Calculated properties

Formula; Symmetry; Case; Functional; Remark; Result; measured
trigonal Te; P3221; (10-11) surface, t_film = 5.3 Å; HSE06+D3(BJ); -; WF 4.8 eV; Te (P3121): work function 4.73 eV (approximate, photoelectric threshold)
sphalerite-type CdSe; -; (110) surface, t_film = 4.3 Å; PBEsol; -; calculated direct band gap 1.881 eV; bulk CdSe (sphalerite, F-43m): band gap 1.7 eV (300 K, direct)
Ti5SnN6; C2/m; neutral Ti vacancy (site 3 of 3), 24-atom cell; PBE; -; density of states N(E) averaged over approximately E_F ± 0.4 eV 0.373 states/eV per atom; -
trigonal Bi3GeSbTe7; P3m1; neutral vacant Te site (site 3 of 7), 36-site supercell, all Δμ = 0 relative to the elemental phases; rev-vdW-DF2; -; formation energy 1.6 eV; -
InN; F-43m; Pb substituting for In, 1 in 16; PBE; -; "unit cell dimension a 5.055 Å; average nearest-neighbor distance at the 4-coordinate dopant site 2.240 Å; relative variation of the volume per atom 1.311 %"; -
orthorhombic FeMn2Sn; Ama2; (100) surface, t_film = 4.3 Å; LDA; -; net spin moment 2.4 Bohr magnetons per atom; -
rhombohedral CrNaSe2; R-3m; (11-20) surface, t_film = 3.7 Å; PBE; -; WF 4.1 eV; -
ZnWO4; P2/c; (001) surface, 7.5 Å film; HSE06@PBE; -; VBM depth below vacuum 8.8 eV; -
orthorhombic KPPb; Imma; -; LDA; -; V/N 26 Å³/atom; -
rhombohedral MgN2Si; R3m; -; PBE+D3(BJ); -; "unit cell dimension a 3.070 Å; lattice parameter c 15.84 Å; ρ 3.097 g cm⁻³; mean nearest-neighbour (NN) spacing 1.782 Å; mean separation ⟨d⟩ between magnesium and its 4 closest neighbors 2.000 Å"; MgN2Si (Pna21): density 3.12 g/cm³ (X-ray density, X-ray powder diffraction)
trigonal AgCoSb2; P-3m1; (10-10) surface, t_film = 7.0 Å; SevenNet-0 (machine-learned potential); -; surface energy σ 0.6 J/m2; -
orthorhombic ordered Mg0.5Zn0.5; Pmmn; -; PET-OMat-S (machine-learned potential); -; E_form 0.0 eV/atom; MgZn (phase not stated): formation enthalpy -17.6 kJ/mol
monoclinic Cl2Hg3O2; P21/c; (001) surface, t_film = 12.8 Å; PBE; doubtful: the cells may differ in a second way, such as a distortion that only some of them made, so their differences needn't come from the stated change; VBM depth below vacuum 7.1 eV; -
orthorhombic O4RuTi; Cmmm; (010) surface, t_film = 6.7 Å; PBE; -; "density of states N(E) averaged over approximately E_F ± 0.2 eV 0.480 states/eV per atom; spin polarization near the Fermi level -35.97 %; largest on-site spin moment 0.880 μB"; -
cubic LuNi4Sn; F-43m; neutral vacant Sn site, 24-site supercell, all Δμ = 0 relative to the elemental phases; PBE; -; formation energy 1.4 eV; -
CuPt-ordered GaP0.5As0.5; -; neutral interstitial Ga, 28-site supercell, all Δμ = 0 relative to the elemental phases; PET-OMat-S+D3(BJ) (machine-learned potential); -; formation energy 2.8 eV; -
LiCuH2; I-42d; (110) surface, 6.0 Å film; PBE; -; surface energy σ 0.6 J/m2; -
trigonal MgO6Zn5; P-3m1; -; PBE; -; "G_Hill 65.91 GPa; E_VRH 174.2 GPa; elastic stiffness constant C11 269.9 GPa; elastic stiffness constant C12 118.0 GPa"; -
monoclinic Ni3Pd3Rb4S8; C2; -; HSE06; -; "calculated largest spacing between adjacent energy levels near the Fermi level 2.227 eV; calculated electronic gap between occupied and empty levels 2.227 eV"; -
trigonal CsF6RbSn; P3m1; -; PBEsol; -; lowest optical phonon frequency at Γ (imaginary shown as negative) 46.17 cm-1; -
Co; Fm-3m; (110) surface, 5.0 Å film; r2SCAN; doubtful: it includes the strain energy of another functional's geometry; surface energy σ 2.7 J/m2; Co (Fm-3m): mean surface energy 1.95 J/m² (solid at melting point)
tetragonal CMoTi; I-4m2; (100) surface, t_film = 4.2 Å; PBEsol; -; surface energy σ 2.3 J/m2; -
FeB-type TiSi; Pnma; (001) surface, 7.4 Å film; r2SCAN; -; "mean nearest-neighbour (NN) spacing 2.450 Å; slab thickness between the outermost nuclei 6.585 Å; shortest nearest-neighbor distance 2.358 Å"; -
monoclinic Fe3Ni2; C2/m; (100) surface, t_film = 11.3 Å; EAM (force field); -; surface energy σ 1.9 J/m2; -
trigonal C3Ta2Zr; P-3m1; (10-10) surface, t_film = 8.3 Å; optB88-vdW; -; WF 4.8 eV; -
orthorhombic B2NbTi; Amm2; (010) surface, t_film = 6.6 Å; PBE; -; "mean nearest-neighbour (NN) spacing 2.036 Å; slab thickness between the outermost nuclei 4.829 Å; shortest nearest-neighbor distance 1.747 Å"; -
tetragonal LiRbS; P4/nmm; (100) surface, t_film = 6.5 Å; PBEsol; -; "mean nearest-neighbour (NN) spacing 2.686 Å; slab thickness between the outermost nuclei 4.649 Å; shortest nearest-neighbor distance 2.362 Å"; -
hexagonal Al4LaTi; P6/mmm; -; PBEsol; -; density of states N(E) averaged over approximately E_F ± 0.2 eV 0.607 states/eV per atom; -
Ba2TiSnO6; Fm-3m; -; optB86b-vdW; -; "G_Hill 102.3 GPa; E_VRH 253.0 GPa; VRH Poisson's ratio 0.237; longitudinal wave speed c_L in a polycrystal 6.694 km s⁻¹; polycrystalline transverse sound velocity 3.931 km s⁻¹; Debye temperature derived from elastic moduli 545.2 K"; -
ilmenite NiO3Ti; R-3; Al dopant on a Ni site, site fraction 1/8; PBE; -; substitution energy -4.6 eV; -
HfGeSi4N8; I-4; neutral Li interstitial, 28-atom cell; PBEsol; -; maximum atomic displacement in the host lattice 0.388 Å; -
trigonal N3Sc2V; P-3m1; (10-10) surface, t_film = 8.0 Å; r²SCAN+D3(BJ); -; surface energy σ 3.0 J/m2; -